According to r2SCAN, a (100) slab of Sc3Pd7 [C2/m, no. 12] (7.0 Å slab) has an average nearest-neighbor distance of 2.666 angstrom, a separation of the film's two opposite outermost atomic planes of 5.341 angstrom and a closest atom–atom distance of 2.612 angstrom.

According to r2SCAN, a (11-20) slab of CaCu2As2 [P-3m1, no. 164] (4.0 Å slab) has an average nearest-neighbor distance of 2.435 angstrom, a separation of the film's two opposite outermost atomic planes of 2.089 angstrom and a closest atom–atom distance of 2.309 angstrom.

According to r2SCAN+D3(BJ), a sheet of Nb3TeCl7 [P-3m1] (1 layer) has an average nearest-neighbor distance of 2.501 angstrom, a height difference Δz between the highest and lowest atoms of 3.710 angstrom and a unit-cell parameter a of 6.900 angstrom.

At the PBEsol level, a (110) film of AuAg4 (about 9 Å thick ({210} on the underlying cubic axes), with Pd for the outermost Ag) shows an average nearest-neighbor distance of 2.723 angstrom, a height difference Δz between the highest and lowest atoms of 7.584 angstrom and a separation between a replacement atom and the closest atom in the rest of the thin film of 2.654 angstrom.

At the r2SCAN level, a (110) slab of Pd5Sn2 [Ibam, no. 72] (11.5 Å slab) shows an average nearest-neighbor distance of 2.711 angstrom, a separation of the film's two opposite outermost atomic planes of 10.32 angstrom and a closest atom–atom distance of 2.677 angstrom.

According to HSE06+D3, an atomically thin sheet of PoHgSe2 [C2/m, no. 12] (layer count 3) has an average nearest-neighbor distance of 2.587 angstrom, a height difference Δz between the highest and lowest atoms of 10.48 angstrom and a mean interlayer d-spacing of 3.911 angstrom.

At the r2SCAN level, the (001) surface of PdSe2 [Pa-3] (6.2 Å film) shows an average nearest-neighbor distance of 2.468 angstrom, a separation of the film's two opposite outermost atomic planes of 4.785 angstrom and a closest atom–atom distance of 2.433 angstrom.

At the r2SCAN level, a (10-10) slab of FePt2 [P-62m, no. 189] (19.1 Å slab) shows an average nearest-neighbor distance of 2.611 angstrom, a separation of the film's two opposite outermost atomic planes of 17.40 angstrom and a closest atom–atom distance of 2.527 angstrom.

According to r2SCAN, the (11-20) surface of CuCoS2 [R-3m] (8.3 Å film) has an average nearest-neighbor distance of 2.151 angstrom, a separation of the film's two opposite outermost atomic planes of 6.659 angstrom and a closest atom–atom distance of 2.125 angstrom.

According to r2SCAN, a (11-20) slab of Mg7Pd2Ag [P3m1, no. 156] (6.9 Å slab) has an average nearest-neighbor distance of 2.664 angstrom and a closest atom–atom distance of 2.540 angstrom.

According to PBEsol, a (11-20) slab of hexagonal close-packed nickel (7.3 Å slab) has an average nearest-neighbor distance of 2.357 angstrom, a separation of the film's two opposite outermost atomic planes of 5.913 angstrom and a closest atom–atom distance of 2.343 angstrom.

According to HSE06, the (11-20) surface of Y2CF2 [P-3m1] (10.9 Å film) has an average nearest-neighbor distance of 2.303 angstrom, a separation of the film's two opposite outermost atomic planes of 9.210 angstrom and a closest atom–atom distance of 2.203 angstrom.